Calculated properties

crystal  space group  case  functional  remark  result
KCaI$_{2}$Br  No. 1  (001) biaxial strain, ε = +1%  DFT (r2SCAN)  -  cell volume per atom 42.7 Å^3/atom
Y$_{3}$RuAl$_{3}$Sn$_{2}$  No. 189  -  DFT (r2SCAN)  -  average DOS within approximately ±0.2 eV of the Fermi level 0.295 states/eV per atom
Mg2BeCd3Te6  P3m1  -  DFT (PBEsol)  -  cell volume per atom 31.9 Å^3/atom
CuSnAsTe  R3m  -  HSE12s  -  cell volume per atom 27.3 Å^3/atom
Ba$_{3}$Ca$_{3}$Se$_{5}$S  No. 8  -  DFT (r2SCAN)  -  ΔH$_{f}$ -2.33 eV atom⁻¹
Ir2RhAl3  Cmmm  +2% biaxial strain in the (001) plane, other dimensions held  DFT (PBEsol)  without LO-TO splitting  highest Γ-point phonon frequency 338 cm^-1
Zn$_{2}$PCl$_{2}$  No. 12  -  DFT (PBEsol)  -  average electron effective mass 0.37 m_0
AgTlGeF$_{6}$  No. 149  -  DFT (r2SCAN)  -  average electron effective mass 0.62 m_0
LiRh$_{6}$Si$_{4}$  No. 187  -  hybrid DFT (HSE06)  -  ΔH$_{f}$ -0.98 eV atom⁻¹
Sc$_{2}$AgGa$_{3}$  No. 156  at the lattice parameters of Sc$_{2}$CuGa$_{3}$  DFT (r2SCAN)  -  lowest optical phonon frequency at Γ (imaginary shown as negative) 117.3 cm^-1
MgLaScPt$_{2}$  No. 22  -  DFT (PBEsol)  -  cell volume per atom 21.4 Å^3/atom
Si$_{2}$CGe  No. 115  -  DFT (r2SCAN)  doubtful: the gap is so narrow that the bands may be crossed or inverted  calculated minimum direct band gap 0.095 eV
Nb$_{2}$AlC  No. 160  at the lattice parameters of Nb$_{2}$GaC  DFT (PBEsol)  -  average DOS within approximately ±0.2 eV of the Fermi level 0.380 states/eV per atom; Fermi velocity averaged over the Fermi surface 4.880 10⁵ m/s
SrCaLaTaO$_{6}$  No. 8  -  DD-PBE0  -  calculated minimum direct band gap 6.041 eV
Ba$_{2}$TcH$_{7}$  No. 8  [001]–[010] shear strain: +4.5%  DFT (PBEsol)  doubtful: the cell may not be fully relaxed  shortest center-to-vertex distance in the H coordination polyhedron 1.665 angstrom; maximum first-shell H–neighbour separation r$_{max}$ 1.968 angstrom
SrAg$_{2}$Se$_{2}$  No. 139  at the lattice parameters of SrAg$_{2}$Te$_{2}$  PBE0  -  calculated minimum direct band gap 1.602 eV